First-principles data

We ran transition-state theory on rev-vdW-DF2//r2SCAN+rVV10 on the reaction PCl3 → PCl2* + Cl* (opening one of the surface's Si-O bonds) on dried amorphous SiO2, with strained, exposed Si and 1.4 free OH per nm² (1.45 nm² cell, gas at 10 Pa) (remark: this method missed its lab check on sticking probabilities; one patch of a glass that a learned potential made; the product can fall back, so it assumes a further step that takes 1 s; the slab has a lower form) and found that its log10 of the net turnover frequency in s⁻¹ at 150 °C, neglecting competing reactions is -1.3, its log10 of the net turnover frequency in s⁻¹ at 250 °C, neglecting competing reactions is -1.4, its log10 of the net turnover frequency in s⁻¹ at 350 °C, neglecting competing reactions is -3.0 and its log10 of the net turnover frequency in s⁻¹ at 450 °C, neglecting competing reactions is -4.4.